First-principles data

sapphire (Al2O3), substitutional magnesium impurity at the aluminum site complexed with a substitutional carbon impurity at the oxygen site (MgAl–CO), charge 0, spin 1/2, about C1 symmetry, nucleus: Al with 5 O at 1.87 to 1.98 Å and 1 C at 1.94 Å, 1.94 Å from the atom with the most spin / DD-PBE0 on HSE06 geometries (remark: the isotropic part lacks core polarization) / isotropic component of the aluminum-27 hyperfine interaction: -39.6 MHz / ²⁷Al dipolar hyperfine coupling b (A_∥ = a_iso + 2b): -0.52 MHz
AlN, substitutional oxygen impurity at the nitrogen site complexed with a substitutional calcium impurity at the aluminum site (ON–CaAl), charge +1, spin 1/2, about C1 symmetry, nucleus: Al with 4 N at 1.85 to 1.90 Å, 1.9 Å from the atom with the most spin / PBEsol on HSE06 geometries (remark: the isotropic part lacks core polarization) / isotropic component of the aluminum-27 hyperfine interaction: -19.0 MHz / ²⁷Al dipolar hyperfine coupling b (A_∥ = a_iso + 2b): 0.43 MHz